Calculated properties

formula, space group, case, method, remark, result
W9PbAs2(001), "P4/mmm, #123", -, DFT-r2SCAN, -, surface energy 0.32 J/m²
Cu2In2O5, "Pna2_1, #33", -, r²SCAN+U+rVV10, -, magnetic moment 0.00 μB per atom
Hf8Ti8C7N8(10-14), "R-3m, #166", -, DFT-PBEsol, -, surface energy 1.73 J/m²
half-Heusler HfPtGe, F-43m, -, DFT-r2SCAN, -, density 12.87 g/cm³; energy above competing phases -245 meV/atom; cohesive energy 6.41 eV/atom
Ca6ZrO8(012), "Fmmm, #69", -, RPBE, -, adsorption energy of C by RPBE 4.93 eV
CoMn3MoN5, "P6_3mc, #186", -, DFT-r2SCAN, -, largest atomic moment 3.54 μB; magnetisation 0.00 T; size of the spin polarisation at Fermi level 0.00 %; lead of parallel spins over the best other order -125 meV per magnetic atom
NiAg71Al8, Pm, -, DFT-r2SCAN, -, formation energy 0.00 eV per atom
C12As4N12BrF31, "P1, #1", -, HSE06+D3, -, calculated band gap 4.94 eV
RbOs(PO4)2, "C2/m, #12", -, DFT-r2SCAN, -, density 4.36 g/cm³; energy above competing phases -2 meV/atom; cohesive energy 5.21 eV/atom
InAlO3, "Pnma, #62", -, DFT-r2SCAN, -, volume 9.8 Å³ per atom
SrMg2I6, "P-31m, #162", -, DFT-r2SCAN, -, formation energy -1.43 eV per atom
Mg3Hf4Co4Cu3Sb7(3-1-24), "R3, #146", spin polarization neglected, DFT-r2SCAN, may be polar, surface energy 1.45 J/m²
LiCa7Mg16F48, P2, (101) surface, DFT-r2SCAN, -, surface energy 0.54 J/m²
Ba3SrAg8Si4S16(100), "P222, #16", -, r²SCAN+rVV10, -, surface energy 0.50 J/m²
RbZn2GaS4, "C2/c, #15", sulfur-site phosphorus (P_S), DFT-r2SCAN, -, room-temperature width of the acceptor's emission band 0.38 eV
Pd11Ag24Sb, "Cm, #8", -, DFT-r2SCAN, -, density 10.78 g/cm³; energy above competing phases 41 meV/atom; cohesive energy 3.31 eV/atom; states at Fermi level 0.27 per eV per atom